Simulation summary

Within r²SCAN, Au_Nb in C15 NbCr2 (1 out of 8) is found to have an average DOS within approximately ±0.4 eV of the Fermi level of 0.896 states/eV per atom.
Be_Mg in MgAs2 (I4122) (1 out of 16) was studied in HSE06 (remark: doubtful: it includes the strain energy of another functional's geometry), where its ΔE_sub equals 1.30 eV.
Neutral Cu_Ir (next to 8 Al, 3 Cu and 3 Ir) in IrNi2CuAl4 (Pmm2) (32-atom cell, chemical potentials of the pure elements) was studied in PET-OMat-S (machine-learned potential), where its E_f equals 1.32 eV.
Neutral V_La in LaZnF5 (C2/c) (calculated in a cell of 28 atoms) was studied in vdW-DF-cx, where its net magnetic moment of the simulation cell (spin only) equals 3 μ_B and its maximum local spin moment equals 0.367 μ_B.
Neutral V_Zr in ZrAsS (C2/m) (30-atom cell, chemical potentials of the pure elements) was studied in PET-MAD-S 1.6 (machine-learned potential), where its E_f equals 5.81 eV.
A (10-10) slab of Y3NiSn5 (P-62m) (slab thickness = 13.3 Å) was studied in LDA, where its average DOS within approximately ±0.2 eV of the Fermi level equals 0.538 states/eV per atom.
Within HSE06, a (101) slab of TaNb2Mo3 (P4/mmm) (slab thickness = 12.1 Å) is found to have a workfunction of 3.67 eV.
Within LDA, neutral P_i in In3N2P (Cc) (36-atom cell, chemical potentials of the pure elements) (remark: doubtful: it includes the strain energy of another functional's geometry) is found to have an E_f of 2.24 eV.
Within HSE06, a (110) slab of VRuRhZn (F-43m) (slab thickness = 6.3 Å) is found to have a theoretical band gap of 0.00 eV.
Within r²SCAN, NiCu3Al4 (Cmmm) is found to have a volume of 12.5 Å3/atom.
Cr_Pt in Sn3PtS7Te (R3m) (1 out of 4) was studied in SOGGA (remark: doubtful: the moment doesn't fit the electron count, so bands are partly filled on this k-mesh), where its net magnetic moment of the simulation cell (spin only) equals 2.31 μ_B and its maximum local spin moment equals 2.717 μ_B.
A (100) film of Mg4PdAl (about 10 Å thick, with Ag for the outermost Mg) was studied in r²SCAN (remark: doubtful), where its average DOS within approximately ±0.2 eV of the Fermi level equals 0.353 states/eV per atom.
SnSO (Imma) was studied in r²SCAN, where its bulk modulus equals 68 GPa.
Neutral Ga_Y in YGa3 (Pm-3m) (32-atom supercell, Y-rich conditions) was studied in PET-MAD-S 1.6 (machine-learned potential), where its E_f equals 4.14 eV.
Mg6Ir4ZnCdSi4 (Cm) was studied in vdW-DF2, where its average DOS within approximately ±0.4 eV of the Fermi level equals 0.230 states/eV per atom.
The (100) surface of SrAgTeF (P4/nmm) (10.7 Å film) was studied in HISS, where its ionization energy equals 3.89 eV.